transition-state theory on rev-vdW-DF2//r²SCAN+rVV10 (no better than guessing on published processes) gives the initial uptake of tetrakis(dimethylamido)molybdenum after the inhibitor (dimethylamino)trimethylsilane (100 Pa; a layer with a one-molecule gap in each cell wherever it stays) on pair of bare Mo(110) and, as its reference, amorphous SiO2 with 4.1 OH/nm² (P_prec = 10 Pa) (remark: this method missed its lab check on sticking probabilities; first steps on ideal surfaces, not a film's selectivity; one patch of a glass that a learned potential made; the slab has a lower form; this approach missed its lab check on selectivity; uptake on Mo(110) may be too high; uptake on SiO2 is rough) a log10(R_Mo(110)/R_SiO2) for uptake at 150 °C of 15.7 and a log10(R_Mo(110)/R_SiO2) for uptake at 250 °C of 14.4.